First-principles data

Task: estimate the DFT-r2SCAN result for Na3AuGe4 (Pmmn).
Answer: reflectance (450 nm) 44 %, reflectance (550 nm) 41 %, reflectance (633 nm) 43 % and reflectance (650 nm) 43 %

Q: What does DFT-r2SCAN give for Ti5Pd4P4 (I4/m)?
A: The reflectance (450 nm) is 47 %, the reflectance (550 nm) is 52 %, the reflectance (633 nm) is 54 % and the reflectance (650 nm) is 55 %.

Q: What does DFT-r2SCAN give for tetragonal pentatantalum trisilicide?
A: The reflectance (450 nm) is 51 %, the reflectance (550 nm) is 52 %, the reflectance (633 nm) is 53 % and the reflectance (650 nm) is 53 %.

Task: estimate the DFT-r2SCAN result for MgPtZn (Imma, #74).
Answer: reflectance (450 nm) 52 %, reflectance (550 nm) 61 %, reflectance (633 nm) 66 % and reflectance (650 nm) 66 %